Relaxed structures from a DFT study of S on P's site next to interstitial H in GaP (F-43m)

They can include metastable forms and reference structures, such as a clean host or a free molecule. Learned potentials proposed many of the starting structures, and made any amorphous part.

A periodic cell (Ga128HP127S), relaxed in DD-r2SCAN (10.7% exact exchange):
257
Lattice="-10.888 10.888 10.888 10.888 -10.888 10.888 10.888 10.888 -10.888" pbc="T T T"
Ga 10.862 8.181 -8.141
P 6.802 6.807 -6.803
P 12.247 6.821 -6.811
P 9.515 9.543 -6.793
P 6.798 12.255 -6.799
Ga 5.442 5.444 -5.442
Ga 10.882 5.452 -5.447
Ga 8.159 8.164 -5.437
P 6.804 4.084 -4.083
P 12.249 4.09 -4.089
P 4.082 6.804 -4.081
P 9.524 6.807 -4.08
P 6.802 9.528 -4.081
Ga 5.444 2.721 -2.722
Ga 10.889 2.728 -2.726
Ga 16.33 2.724 -2.722
Ga 2.72 5.443 -2.72
Ga 8.163 5.444 -2.72
Ga 13.608 5.445 -2.722
Ga 5.442 8.166 -2.72
Ga 10.886 8.165 -2.717
Ga 8.164 10.886 -2.717
Ga 5.44 13.604 -2.718
P 6.813 1.369 -1.361
P 12.249 1.365 -1.363
P 17.69 1.363 -1.359
P 4.082 4.082 -1.36
P 9.53 4.087 -1.362
P 14.97 4.084 -1.361
P 1.361 6.806 -1.36
P 6.803 6.804 -1.36
P 12.249 6.805 -1.36
P 4.083 9.529 -1.361
P 9.527 9.526 -1.358
P 6.808 12.246 -1.359
P 4.08 14.951 -1.358
P 1.359 1.355 -1.345
Ga 5.458 0.015 0.009
Ga 10.888 0.003 -0.002
Ga 16.327 0.001 0
Ga 2.719 2.73 0.003
Ga 8.171 2.726 -0.002
Ga 13.608 2.723 0
Ga -0.002 5.448 0
Ga 5.442 5.443 0.001
Ga 10.888 5.446 0.001
Ga 2.723 8.168 -0.002
Ga 8.164 8.165 0.002
Ga 5.444 10.889 0.002
Ga 2.726 13.598 -0.004
P 17.688 -1.359 1.364
S 1.335 -1.336 1.387
P -1.373 1.373 1.378
P 4.067 1.355 1.362
P 9.526 1.361 1.36
P 14.968 1.36 1.36
P 1.358 4.088 1.364
P 6.797 4.076 1.36
P 12.247 4.083 1.361
P -1.361 6.807 1.36
P 4.082 6.806 1.36
P 9.522 6.802 1.361
P 1.364 9.529 1.358
P 6.804 9.527 1.362
P -1.362 12.249 1.36
P 4.084 12.246 1.367
P 1.362 14.966 1.36
P -1.356 17.709 1.362
Ga 5.458 -2.713 2.738
Ga 10.888 -2.725 2.725
Ga 16.327 -2.723 2.724
Ga 2.706 0.025 2.747
Ga 8.167 -0.002 2.721
Ga 13.607 -0.006 2.717
Ga 19.037 0.006 2.729
Ga -0.007 2.738 2.729
Ga 5.435 2.718 2.728
Ga 10.886 2.721 2.721
Ga 16.327 2.723 2.721
Ga 2.722 5.448 2.724
Ga 8.16 5.44 2.721
Ga 13.608 5.443 2.723
Ga 0.005 8.168 2.717
Ga 5.442 8.167 2.722
Ga 10.885 8.163 2.721
Ga -2.722 10.889 2.721
Ga 2.724 10.887 2.725
Ga 8.166 10.887 2.723
Ga 0.001 13.608 2.721
Ga 5.451 13.608 2.722
Ga -2.719 16.34 2.728
Ga 2.713 16.317 2.738
P 6.813 -4.084 4.091
P 12.249 -4.086 4.087
P 4.067 -1.36 4.077
P 9.526 -1.362 4.084
P 14.968 -1.363 4.083
P 1.344 1.373 4.095
P 6.802 1.359 4.081
P 12.246 1.352 4.074
P -1.367 4.09 4.089
P 4.08 4.085 4.085
P 9.522 4.081 4.08
P 14.969 4.08 4.081
P -4.081 6.807 4.081
P 1.362 6.807 4.083
P 6.8 6.804 4.08
P 12.243 6.803 4.08
P -1.353 9.529 4.074
P 4.085 9.526 4.087
P 9.526 9.526 4.083
P 1.361 12.249 4.084
P 6.806 12.245 4.088
P -1.36 14.973 4.081
P 4.083 14.962 4.091
Ga 5.444 -5.444 5.443
Ga 8.171 -2.724 5.448
Ga 13.608 -2.723 5.446
Ga 5.435 0.005 5.441
Ga 10.886 -0.001 5.443
Ga 16.327 -0.002 5.446
Ga 8.164 2.721 5.443
Ga 13.605 2.71 5.433
Ga 0.001 5.449 5.446
Ga 5.444 5.445 5.446
Ga 10.888 5.436 5.443
Ga -2.711 8.17 5.433
Ga 2.722 8.167 5.446
Ga 8.162 8.164 5.439
Ga -5.437 10.888 5.443
Ga 0 10.889 5.443
Ga -2.722 13.611 5.443
Ga 2.723 13.605 5.448
Ga 10.889 -5.448 5.45
Ga 2.719 -2.72 5.452
Ga -0.007 0.006 5.46
Ga -2.73 2.729 5.452
Ga 2.723 2.728 5.451
Ga 5.448 10.886 5.45
P 6.804 -6.805 6.806
P 12.249 -6.812 6.812
P 4.082 -4.083 6.805
P 9.53 -4.084 6.81
P 1.358 -1.359 6.81
P 6.797 -1.362 6.799
P 12.247 -1.361 6.805
P -1.367 1.366 6.812
P 4.08 1.363 6.808
P 9.522 1.357 6.804
P 14.969 1.358 6.802
P -4.089 4.088 6.811
P 1.359 4.085 6.807
P 6.804 4.083 6.805
P 12.246 4.062 6.785
P -1.359 6.807 6.802
P 4.083 6.806 6.807
P 9.519 6.804 6.796
P -4.063 9.53 6.785
P 1.361 9.528 6.805
P 6.811 9.526 6.812
P 4.083 12.246 6.81
P -1.358 12.254 6.804
Ga 10.882 -8.17 8.175
Ga 8.163 -5.443 8.166
Ga 5.442 -2.721 8.166
Ga 10.888 -2.721 8.168
Ga 2.722 0.001 8.171
Ga 8.16 -0.002 8.162
Ga 13.608 0.001 8.165
Ga 0.001 2.723 8.171
Ga 5.444 2.724 8.168
Ga 10.888 2.72 8.159
Ga -2.717 5.448 8.17
Ga 2.721 5.446 8.168
Ga 8.167 5.444 8.166
Ga 13.604 5.435 8.157
Ga -5.436 8.171 8.157
Ga -0.002 8.167 8.165
Ga 5.444 8.167 8.168
Ga 10.872 8.175 8.151
Ga -2.721 10.888 8.159
Ga 2.72 10.887 8.168
Ga 8.169 10.893 8.175
P 9.524 -6.803 9.529
P 6.803 -4.082 9.527
P 4.082 -1.362 9.528
P 9.522 -1.362 9.525
P 1.362 1.36 9.53
P 6.8 1.358 9.526
P 12.243 1.358 9.525
P -1.359 4.08 9.529
P 4.083 4.084 9.528
P 9.519 4.074 9.527
H -6.78 6.779 9.501
P -4.064 6.807 9.53
P 1.359 6.804 9.527
P 6.805 6.805 9.528
P 12.168 6.764 9.487
P -1.358 9.532 9.525
P 4.081 9.526 9.528
P 9.532 9.528 9.543
P -6.765 9.608 9.487
Ga -7.709 7.709 10.431
Ga 10.862 -10.863 10.903
Ga 8.159 -8.16 10.887
Ga 5.442 -5.442 10.888
Ga 2.723 -2.724 10.89
Ga 8.164 -2.721 10.888
Ga 0.005 -0.006 10.891
Ga 5.442 -0.001 10.889
Ga 10.885 -0.001 10.886
Ga -2.711 2.71 10.892
Ga 2.722 2.723 10.89
Ga 8.162 2.717 10.886
Ga -5.436 5.435 10.893
Ga -0.002 5.443 10.89
Ga 5.444 5.445 10.889
Ga 10.872 5.429 10.897
Ga -2.71 8.162 10.884
Ga 2.719 8.164 10.886
Ga 8.158 8.168 10.891
P 6.804 -1.36 12.249
P 4.085 1.365 12.249
P 6.811 4.09 12.248
P 4.081 6.805 12.248
P -4.078 9.525 12.248
P 1.358 9.524 12.246
P 6.802 -6.803 12.25
P 4.083 -4.084 12.251
P 1.364 -1.364 12.251
P -1.353 1.352 12.251
P -4.063 4.062 12.252
P 1.361 4.083 12.25
P -6.765 6.764 12.33
P -1.358 6.803 12.255
Ga 8.164 -5.439 13.609
Ga 5.444 -2.721 13.611
Ga 2.724 0.003 13.609
Ga 0 2.721 13.611
Ga 5.448 2.728 13.609
Ga -2.721 5.436 13.61
Ga 2.72 5.446 13.61
P 4.084 -1.356 14.968
P 1.361 1.361 14.971
P 6.806 1.366 14.968
P -1.358 4.081 14.976
P 4.083 4.087 14.968
Ga 5.44 -5.44 16.326
Ga 2.726 -2.726 16.32
Ga 0.001 -0.002 16.331
Ga -2.722 2.721 16.334
Ga 2.723 2.726 16.327
P 4.08 -4.081 17.674
P 1.362 -1.363 17.688
P -1.36 1.359 17.696
P 4.083 1.368 17.684
Ga 2.712 0.015 19.039

A periodic cell (Ga128HP127S, charge +2), relaxed in r2SCAN:
257
Lattice="-10.9039 10.9039 10.9039 10.9039 -10.9039 10.9039 10.9039 10.9039 -10.9039" pbc="T T T"
P 12.282 6.813 -6.808
P 9.54 9.556 -6.814
P 6.812 12.268 -6.813
Ga 10.89 5.441 -5.439
Ga 5.446 5.451 -5.447
Ga 8.171 8.169 -5.445
P 6.815 4.091 -4.088
P 12.266 4.087 -4.086
P 4.088 6.817 -4.089
P 9.541 6.816 -4.086
P 6.816 9.542 -4.091
P 4.088 12.265 -4.09
Ga 2.753 16.346 -2.753
Ga 5.454 2.734 -2.724
Ga 10.899 2.724 -2.722
Ga 16.349 2.727 -2.722
Ga 13.625 5.45 -2.719
Ga 2.725 5.46 -2.726
Ga 8.175 5.45 -2.722
Ga 5.452 8.177 -2.726
Ga 10.901 8.174 -2.716
Ga 2.728 10.9 -2.726
Ga 8.179 10.9 -2.725
Ga 5.458 13.62 -2.736
P 6.818 1.365 -1.364
P 12.265 1.363 -1.362
P 17.712 1.364 -1.359
P 4.091 4.096 -1.365
P 9.54 4.09 -1.362
P 14.991 4.089 -1.361
P 1.367 6.818 -1.359
P 6.815 6.816 -1.364
P 12.266 6.814 -1.36
P 4.091 9.54 -1.364
P 9.54 9.54 -1.361
P 1.363 12.262 -1.363
P 6.816 12.265 -1.364
P 4.085 14.985 -1.365
Ga 5.478 0.028 0.031
Ga 10.907 0 0.002
Ga 16.342 0.003 -0.001
Ga 8.183 2.729 0.005
Ga 13.626 2.727 0
Ga 2.719 2.759 -0.003
Ga 5.453 5.459 0.002
Ga 10.903 5.451 0.003
Ga 2.728 8.181 0.002
Ga 8.177 8.177 0.001
Ga -0.001 10.9 0.002
Ga 5.454 10.899 -0.003
Ga 2.729 13.611 0
Ga -0.029 16.329 0.031
P 6.828 -1.364 1.365
P 12.267 -1.362 1.364
P 17.705 -1.362 1.365
S 1.321 -1.321 1.351
P -1.384 1.383 1.383
P 4.09 1.386 1.352
P 9.544 1.364 1.363
P 14.988 1.364 1.364
P 1.361 4.103 1.365
P 6.815 4.091 1.361
P 12.266 4.089 1.363
P -1.365 6.819 1.364
P 4.089 6.818 1.362
P 9.539 6.814 1.362
P 1.362 9.54 1.364
P 6.814 9.54 1.362
P -1.365 12.263 1.363
P 4.09 12.26 1.365
P 1.363 14.979 1.365
Ga 10.909 -2.723 2.729
Ga 16.343 -2.73 2.73
Ga 8.193 0.009 2.735
Ga 13.628 0.001 2.728
Ga 19.058 -0.003 2.725
Ga 0.002 2.749 2.725
Ga 5.465 2.745 2.742
Ga 10.907 2.727 2.727
Ga 16.352 2.725 2.723
Ga 2.729 5.464 2.73
Ga 8.179 5.455 2.727
Ga 13.631 5.45 2.721
Ga -0.002 8.179 2.728
Ga 5.449 8.181 2.723
Ga 10.902 8.177 2.72
Ga -2.728 10.9 2.727
Ga 2.723 10.899 2.729
Ga 8.178 10.9 2.721
Ga -0.01 13.614 2.735
Ga 5.457 13.607 2.73
Ga 5.546 -2.701 2.804
Ga 2.806 0.08 2.792
Ga 2.7 16.261 2.804
Ga -0.08 19.001 2.792
P 6.857 -4.106 4.132
P 12.267 -4.088 4.09
P 17.713 -4.088 4.092
P 4.09 -1.379 4.096
P 9.546 -1.362 4.093
P 14.989 -1.362 4.09
P 1.347 1.363 4.09
P 6.817 1.365 4.09
P 12.267 1.366 4.091
P -1.365 4.092 4.091
P 4.087 4.094 4.092
P 9.54 4.087 4.087
P 14.991 4.088 4.087
P -4.088 6.816 4.087
P 1.362 6.818 4.09
P 6.807 6.813 4.082
P 12.265 6.813 4.083
P -1.366 9.54 4.091
P 4.087 9.54 4.09
P 9.538 9.538 4.083
P -4.088 12.267 4.087
P 1.361 12.261 4.093
P 6.82 12.258 4.094
P -1.365 14.99 4.09
P 4.106 14.95 4.132
Ga 10.906 5.449 5.441
Ga 8.162 8.183 5.434
Ga 5.458 -5.459 5.474
Ga 10.906 -5.448 5.453
Ga 2.726 -2.727 5.481
Ga 8.207 -2.719 5.479
Ga 13.628 -2.725 5.453
Ga 0.003 -0.004 5.473
Ga 5.462 0.013 5.465
Ga 10.909 0.004 5.456
Ga 16.353 -0.003 5.451
Ga -2.724 2.723 5.45
Ga 2.735 2.732 5.459
Ga 8.182 2.73 5.457
Ga 13.633 2.725 5.451
Ga 0.003 5.454 5.451
Ga 5.452 5.457 5.457
Ga -2.725 8.174 5.451
Ga 2.724 8.179 5.453
Ga -0.004 10.898 5.456
Ga 5.447 10.901 5.453
Ga -2.731 13.625 5.457
Ga 2.719 13.601 5.479
P 6.82 -6.82 6.826
P 12.27 -6.811 6.814
P 4.091 -4.092 6.823
P 9.555 -4.091 6.83
P 1.363 -1.364 6.826
P 6.816 -1.363 6.818
P 12.268 -1.362 6.817
P -1.364 1.363 6.816
P 4.088 1.363 6.818
P 9.542 1.364 6.817
P -4.088 4.087 6.813
P 1.361 4.087 6.813
P 6.813 4.088 6.816
P 12.264 4.091 6.818
P -1.362 6.815 6.814
P 4.086 6.815 6.815
P 9.515 6.803 6.788
P -4.091 9.543 6.818
P 1.361 9.54 6.817
P 6.81 9.537 6.814
P -1.365 12.265 6.817
P 4.09 12.253 6.83
Ga 10.85 8.194 8.108
Ga 10.888 -8.158 8.163
Ga 8.177 -5.446 8.182
Ga 5.454 -2.722 8.185
Ga 10.911 -2.721 8.186
Ga 2.73 0.002 8.188
Ga 8.179 0.004 8.182
Ga 0.004 2.724 8.179
Ga 5.453 2.728 8.182
Ga 10.907 2.72 8.181
Ga -2.717 5.445 8.168
Ga 8.17 5.449 8.18
Ga 2.727 5.451 8.178
Ga -5.443 8.15 8.151
Ga 0.003 8.175 8.177
Ga 5.443 8.179 8.177
Ga -2.721 10.9 8.181
Ga 2.721 10.896 8.186
Ga 8.157 10.92 8.163
P 12.274 -9.523 9.53
P 9.54 -6.809 9.545
P 6.814 -4.087 9.543
P 4.09 -1.363 9.544
P 9.54 -1.362 9.541
P 1.363 1.363 9.543
P 6.814 1.363 9.542
P -1.361 4.087 9.54
P 4.087 4.088 9.54
P 9.538 4.085 9.54
P -4.082 6.818 9.539
P 1.363 6.813 9.54
P 6.807 6.812 9.539
P 12.19 6.785 9.489
P -1.359 9.54 9.541
P 4.085 9.537 9.545
P 9.522 9.533 9.53
P -6.786 9.617 9.489
Ga -8.478 8.477 10.514
Ga 10.796 -10.797 10.821
Ga 8.16 -8.16 10.894
Ga 5.449 -5.449 10.902
Ga 10.9 -5.439 10.903
Ga 2.727 -2.728 10.905
Ga 8.177 -2.723 10.904
Ga 0.006 -0.007 10.903
Ga 5.452 0.001 10.907
Ga -2.705 2.704 10.898
Ga 2.726 2.727 10.905
Ga 8.174 2.72 10.909
Ga -5.377 5.377 10.862
Ga 0.004 5.449 10.901
Ga 5.444 5.45 10.906
Ga -2.708 8.174 10.904
Ga 2.722 8.176 10.906
Ga 8.145 8.184 10.901
H -7.467 7.465 11.711
P 6.81 -6.81 12.27
P 4.089 -4.09 12.267
P 1.366 -1.366 12.266
P 6.814 -1.362 12.267
P -1.353 1.352 12.268
P 4.089 1.364 12.266
P -4.058 4.058 12.281
P 1.363 4.089 12.266
P 6.812 4.088 12.265
P -1.357 6.813 12.269
P 4.085 6.814 12.266
P 9.517 6.814 12.256
P -6.613 6.612 12.476
Ga 8.178 -5.449 13.627
Ga 5.453 -2.728 13.625
Ga 2.726 0.001 13.624
Ga 0.003 2.725 13.625
Ga 5.449 2.724 13.631
Ga -2.704 5.446 13.634
Ga 8.158 5.439 13.646
Ga 2.722 5.455 13.627
P 4.09 -1.362 14.986
P 1.365 1.365 14.987
P -1.354 4.083 14.998
P 4.09 4.096 14.986
Ga 5.46 -5.461 16.343
Ga 2.723 -2.724 16.334
Ga -0.011 0.01 16.336
Ga 5.454 -0.003 16.345
Ga 2.72 2.742 16.338
Ga -2.729 2.728 16.353
P 4.087 -4.087 17.701
P 1.357 -1.358 17.699
P -1.365 1.364 17.716
P 4.1 1.389 17.692
Ga 2.709 0.054 19.012

A periodic cell (Ga128HP127S), relaxed in r2SCAN:
257
Lattice="-10.9039 10.9039 10.9039 10.9039 -10.9039 10.9039 10.9039 10.9039 -10.9039" pbc="T T T"
Ga 10.877 8.192 -8.152
P 6.811 6.817 -6.812
P 12.265 6.83 -6.82
P 9.528 9.557 -6.803
P 6.807 12.272 -6.809
Ga 10.897 5.46 -5.455
Ga 5.449 5.452 -5.45
Ga 8.17 8.176 -5.445
P 6.814 4.09 -4.089
P 12.267 4.096 -4.095
P 4.087 6.815 -4.087
P 9.538 6.817 -4.086
P 6.812 9.542 -4.087
Ga 5.451 2.725 -2.726
Ga 10.904 2.732 -2.73
Ga 16.353 2.728 -2.726
Ga 2.724 5.452 -2.724
Ga 8.175 5.452 -2.724
Ga 13.628 5.453 -2.726
Ga 5.449 8.178 -2.724
Ga 10.902 8.177 -2.721
Ga 8.176 10.902 -2.72
Ga 5.447 13.624 -2.722
P 6.823 1.371 -1.363
P 12.266 1.367 -1.365
P 17.715 1.365 -1.36
P 4.087 4.088 -1.362
P 9.543 4.093 -1.363
P 14.991 4.09 -1.363
P 1.363 6.816 -1.362
P 6.812 6.815 -1.362
P 12.267 6.815 -1.361
P 4.088 9.543 -1.363
P 9.54 9.539 -1.36
P 6.817 12.264 -1.361
P 4.085 14.973 -1.36
P 1.361 1.357 -1.347
Ga 5.465 0.016 0.009
Ga 10.904 0.002 -0.002
Ga 16.35 0.001 0
Ga 2.722 2.734 0.003
Ga 8.182 2.73 -0.002
Ga 13.627 2.727 0
Ga 5.449 5.451 0.001
Ga 10.903 5.453 0.002
Ga 2.727 8.18 -0.001
Ga 8.175 8.177 0.002
Ga 5.452 10.905 0.002
Ga 2.729 13.618 -0.004
P 17.713 -1.361 1.366
S 1.339 -1.341 1.386
P -1.376 1.375 1.38
P 4.072 1.357 1.364
P 9.54 1.363 1.362
P 14.989 1.363 1.362
P 1.36 4.094 1.366
P 6.807 4.082 1.362
P 12.265 4.089 1.363
P -1.364 6.817 1.362
P 4.087 6.816 1.362
P 9.535 6.812 1.363
P 1.365 9.543 1.36
P 6.814 9.541 1.364
P 4.09 12.264 1.369
P 1.363 14.988 1.362
P -1.359 17.734 1.364
Ga 5.466 -2.718 2.742
Ga 10.904 -2.729 2.729
Ga 16.35 -2.727 2.728
Ga 8.178 -0.002 2.725
Ga 13.626 -0.006 2.721
Ga 19.065 0.006 2.733
Ga -0.007 2.742 2.733
Ga 5.443 2.722 2.732
Ga 10.902 2.725 2.726
Ga 16.35 2.727 2.725
Ga 8.171 5.447 2.725
Ga 2.725 5.456 2.728
Ga 13.627 5.451 2.728
Ga 0.004 8.18 2.721
Ga 5.449 8.179 2.726
Ga 10.9 8.175 2.726
Ga -2.726 10.905 2.726
Ga 2.727 10.903 2.729
Ga 8.178 10.903 2.728
Ga 0 13.629 2.725
Ga 5.459 13.628 2.726
Ga 2.716 16.341 2.742
Ga -2.724 16.364 2.732
Ga 2.71 0.025 2.752
P 6.823 -4.09 4.097
P 12.266 -4.092 4.094
P 4.072 -1.362 4.084
P 9.54 -1.364 4.09
P 14.989 -1.364 4.089
P 1.345 1.374 4.101
P 6.811 1.361 4.087
P 12.264 1.354 4.08
P -1.37 4.096 4.095
P 4.086 4.091 4.091
P 9.535 4.087 4.086
P 14.99 4.086 4.087
P -4.087 6.817 4.087
P 1.363 6.817 4.089
P 6.809 6.814 4.086
P 12.26 6.813 4.086
P -1.355 9.543 4.08
P 4.09 9.541 4.094
P 9.539 9.54 4.089
P 1.363 12.267 4.09
P 6.815 12.263 4.094
P -1.362 14.995 4.087
P 4.089 14.984 4.097
Ga 5.443 0.006 5.449
Ga 13.624 2.714 5.441
Ga -2.716 8.182 5.441
Ga 8.173 8.176 5.447
Ga 5.451 -5.452 5.451
Ga 10.904 -5.456 5.458
Ga 2.722 -2.724 5.46
Ga 8.182 -2.728 5.456
Ga 13.628 -2.727 5.454
Ga -0.007 0.006 5.468
Ga 10.902 -0.001 5.451
Ga 16.35 -0.001 5.454
Ga -2.734 2.733 5.46
Ga 2.726 2.732 5.459
Ga 8.175 2.725 5.451
Ga 10.902 5.444 5.45
Ga 0 5.457 5.454
Ga 5.451 5.453 5.454
Ga 2.726 8.179 5.454
Ga -5.446 10.904 5.451
Ga 0 10.905 5.451
Ga 5.455 10.902 5.458
Ga -2.726 13.631 5.451
Ga 2.727 13.625 5.456
P 6.814 -6.815 6.816
P 12.267 -6.822 6.823
P 4.088 -4.089 6.815
P 9.543 -4.09 6.82
P 1.36 -1.361 6.82
P 6.807 -1.364 6.809
P 12.265 -1.363 6.816
P -1.37 1.368 6.822
P 4.086 1.365 6.818
P 9.535 1.359 6.814
P 14.99 1.361 6.812
P -4.096 4.094 6.821
P 1.361 4.091 6.817
P 6.813 4.089 6.815
P 12.263 4.068 6.795
P -1.362 6.817 6.812
P 4.088 6.816 6.817
P 9.532 6.814 6.806
P -4.07 9.544 6.795
P 1.362 9.542 6.815
P 6.82 9.54 6.822
P -1.361 12.272 6.814
P 4.089 12.264 6.82
Ga 10.897 -8.181 8.187
Ga 8.175 -5.45 8.178
Ga 5.45 -2.725 8.178
Ga 10.904 -2.725 8.18
Ga 2.725 0.001 8.183
Ga 8.171 -0.002 8.174
Ga 13.627 0.001 8.177
Ga 0 2.727 8.183
Ga 5.451 2.728 8.18
Ga 10.903 2.724 8.171
Ga 13.623 5.443 8.169
Ga -2.721 5.455 8.182
Ga 2.725 5.453 8.18
Ga 8.178 5.451 8.178
Ga -5.444 8.183 8.169
Ga -0.002 8.179 8.177
Ga 5.451 8.179 8.18
Ga 10.886 8.186 8.164
Ga -2.725 10.904 8.171
Ga 2.724 10.903 8.18
Ga 8.18 10.91 8.187
P 9.538 -6.813 9.544
P 6.812 -4.088 9.541
P 4.087 -1.364 9.543
P 9.535 -1.364 9.539
P 1.363 1.362 9.544
P 6.809 1.359 9.541
P 12.26 1.36 9.54
P -1.361 4.086 9.543
P 4.088 4.09 9.542
P 9.532 4.08 9.54
H -6.792 6.79 9.517
P -4.07 6.817 9.544
P 1.36 6.814 9.541
P 6.814 6.815 9.542
P 12.184 6.774 9.501
P -1.361 9.546 9.539
P 4.087 9.54 9.542
P -6.776 9.622 9.501
P 9.545 9.542 9.557
Ga -7.724 7.722 10.448
Ga 10.877 -10.879 10.919
Ga 8.17 -8.172 10.903
Ga 5.449 -5.45 10.905
Ga 10.901 -5.447 10.904
Ga 2.727 -2.728 10.907
Ga 8.175 -2.725 10.904
Ga 0.004 -0.006 10.907
Ga 5.449 -0.001 10.906
Ga 10.9 -0.001 10.902
Ga -2.716 2.715 10.909
Ga 2.726 2.727 10.906
Ga 8.173 2.72 10.902
Ga -5.444 5.443 10.909
Ga 10.886 5.437 10.913
Ga -0.002 5.451 10.906
Ga 5.451 5.453 10.905
Ga -2.715 8.173 10.9
Ga 2.723 8.176 10.902
Ga 8.169 8.18 10.907
P 6.812 -6.813 12.269
P 4.088 -4.09 12.269
P 1.365 -1.367 12.27
P 6.814 -1.362 12.267
P -1.355 1.354 12.27
P 4.09 1.367 12.267
P 9.539 1.363 12.266
P -4.07 4.069 12.27
P 1.362 4.089 12.269
P 6.82 4.096 12.266
P -6.776 6.775 12.349
P -1.361 6.813 12.273
P 4.087 6.815 12.266
P -4.085 9.539 12.265
P 1.36 9.537 12.264
Ga 8.176 -5.447 13.629
Ga 5.452 -2.725 13.632
Ga 2.727 0.002 13.63
Ga 0 2.725 13.632
Ga 5.455 2.732 13.629
Ga -2.725 5.444 13.63
Ga 2.724 5.453 13.63
P 4.089 -1.358 14.99
P 1.363 1.363 14.994
P 6.815 1.368 14.99
P -1.361 4.087 14.998
P 4.089 4.093 14.99
Ga 2.729 -2.731 16.345
Ga 5.447 -5.449 16.351
Ga 0 -0.002 16.355
Ga -2.726 2.725 16.358
Ga 2.727 2.73 16.351
P 4.085 -4.087 17.7
P 1.363 -1.365 17.715
P -1.362 1.361 17.722
P 4.088 1.371 17.71
Ga 2.716 0.016 19.068
